Simulation summary

Task: estimate the LDA+U result for the point defect Hf_Ni in ilmenite NiTiO3 (substituted fraction x = 1/8) (remark: not the ground state).
Answer: total magnetic moment per cell 12 μ_B and largest atomic spin magnetic moment 1.689 μ_B

Task: estimate the TASK result for the point defect Sn_Al (site 6 of 6) in monoclinic Al2O3 [Pm] (substituted fraction x = 1/12).
Answer: total magnetic moment per cell 0.998 μ_B and largest atomic spin magnetic moment 0.418 μ_B

Q: What does PBEsol give for the point defect Cd_Si in pyrite-type SiN2 (substituted fraction x = 1/16)?
A: The total magnetic moment per cell is 1.938 μ_B and the largest atomic spin magnetic moment is 0.235 μ_B.

Q: What does r2SCAN+rVV10 give for the neutral point defect W_Se (site 1 of 3) in orthorhombic ordered W0.25Mo0.75Se1.5Te0.5 [Imm2] (supercell size: 24 atoms)?
A: The total magnetic moment per cell is 2 μ_B and the largest atomic spin magnetic moment is 1.145 μ_B.

Task: estimate the PBEsol result for the neutral point defect Va_Sb in orthorhombic Cs2TiSb2 [Ibam] (supercell size: 30 atoms).
Answer: total magnetic moment per cell 3 μ_B and largest atomic spin magnetic moment 1.016 μ_B

Task: estimate the r²SCAN result for the neutral point defect Va_Mg in rhombohedral ordered Mg0.25Cd0.25Zn0.5Te [R3m] (supercell size: 32 atoms) (remark: doubtful: the moment doesn't fit the electron count, so bands are partly filled on this k-mesh).
Answer: total magnetic moment per cell 1.482 μ_B and largest atomic spin magnetic moment 0.175 μ_B

Q: What does r2SCAN+D3(BJ)-ATM give for the point defect Sn_Nb in orthorhombic Cs2AgNbSe4 [Fddd] (substituted fraction x = 1/4)?
A: The total magnetic moment per cell is 1 μ_B and the largest atomic spin magnetic moment is 0.099 μ_B.

Q: What does DD-PBE0 give for the point defect La_Sr (10-fold site) in tetragonal Sr3AlO4F [I4/mcm] (substituted fraction x = 1/12) (remark: doubtful)?
A: The total magnetic moment per cell is 0.500 μ_B and the largest atomic spin magnetic moment is 0.183 μ_B.

Task: estimate the r²SCAN result for the point defect Ge_In in thortveitite-type In2Si2O7 (substituted fraction x = 1/6).
Answer: total magnetic moment per cell 1 μ_B and largest atomic spin magnetic moment 0.268 μ_B

Q: What does LAK give for the neutral point defect Va_Ba in monoclinic BaTi5O11 [P21/c] (supercell size: 68 atoms) (remark: doubtful)?
A: The total magnetic moment per cell is 2 μ_B.

Q: What does HSE06 give for Se substituting for Cl in ThTlTe2Cl [P-1] (1 in 6) (remark: doubtful)?
A: The total magnetic moment per cell is 0.500 μ_B and the largest atomic spin magnetic moment is 0.193 μ_B.

Task: estimate the BEEF-vdW result for the point defect Ag_Sn in ilmenite-type ZnSnO3 (substituted fraction x = 1/8).
Answer: total magnetic moment per cell 0.999 μ_B and largest atomic spin magnetic moment 0.309 μ_B

Task: estimate the HSE06 result for the point defect O_P (site 3 of 3) in tetragonal Al3NP2 [P-4m2] (substituted fraction x = 1/16) (remark: doubtful).
Answer: total magnetic moment per cell 0.250 μ_B and largest atomic spin magnetic moment 0.006 μ_B

Task: estimate the AM05 result for the point defect N_O in orthorhombic ScOF [Pnma] (substituted fraction x = 1/16).
Answer: total magnetic moment per cell 1 μ_B and largest atomic spin magnetic moment 0.805 μ_B

Q: What does BLYP give for the point defect In_Zn in hexagonal FrZnAs [P63/mmc] (substituted fraction x = 1/8) (remark: doubtful)?
A: The total magnetic moment per cell is 0.112 μ_B and the largest atomic spin magnetic moment is 0.014 μ_B.

Q: What does SCAN give for the point defect In_Pb in rhombohedral FrPbF3 [R3c] (substituted fraction x = 1/6)?
A: The total magnetic moment per cell is 1 μ_B and the largest atomic spin magnetic moment is 0.393 μ_B.